DFT results

Within DFT (PBEsol), LaNbO<sub>4</sub> [P-4m2] is found to have a formation energy of -2.9 eV/atom.

Within DFT (PBEsol), SnSiO4 [I41md] is found to have a formation energy of -2.1 eV/atom.

Ge<sub>7</sub>Ta<sub>6</sub>W [C2/m] was studied in SCAN (remark: doubtful: it includes the strain energy of another functional's geometry), where its formation energy equals 0.0 eV/atom.

Within DFT (r2SCAN), Cd<sub>2</sub>SSe [I2<sub>1</sub>2<sub>1</sub>2<sub>1</sub>] is found to have a formation energy of -0.8 eV/atom.